DFT results

Formula & Symmetry & Theory & Mean atomic volume [A^3/atom] \\
\hline
tetragonal BiNiO4 & I41md & DFT (r2SCAN) & 11.7 \\